Calculated properties

[DFT-r2SCAN] LaAu2Al [Pnma]: quadrupole coupling size (Al) = 2.54 MHz, highest NQR line (Al) = 0.722 MHz
[DFT-r2SCAN] Mg2PdCu [P4/mmm]: quadrupole coupling size (Pd) = 26.1 MHz, highest NQR line (Pd) = 7.84 MHz, field gradient Vzz (Cu) = -0.32 ×10²¹ V/m², field gradient's asymmetry (Cu) = 0.00, quadrupole coupling size (Cu) = 1.68 MHz, highest NQR line (Cu) = 0.842 MHz
[r²SCAN+U] InMnF3 [Ama2, orthorhombic]: quadrupole coupling size (In) = 232 MHz, highest NQR line (In) = 37.8 MHz
[r²SCAN+rVV10] RbEuGeS4 [P21]: quadrupole coupling size (Ge) = 12.0 MHz, highest NQR line (Ge) = 1.93 MHz